Simulation summary

formula & symmetry & functional & result \\
\hline
rhombohedral Tl2MnTe3O12 & R-3m & r²SCAN & Te 5s electron count per atom (filled states) 0.7; DOS-weighted average of E − E_VBM over occupied Te 5s states -10.07 eV; Te 5p electron count per atom (filled states) 1.3; DOS-weighted average of E − E_VBM over occupied Te 5p states -5.99 eV; O 2p electron count per atom (filled states) 5.0; DOS-weighted average of E − E_VBM over occupied O 2p states -2.69 eV \\
TiCo4Ga3 & I4/mmm & r²SCAN & average volume per atom 12.0 Å³ per atom \\
monoclinic Y3Pt4In7 & C2/m & r²SCAN & minimum Pt–In interatomic distance 2.66 angstrom; minimum Y–Pt interatomic distance 3.11 angstrom \\
monoclinic Cs2La2PaS6 & C2/m & HSE06 & calculated min. direct gap 1.99 eV \\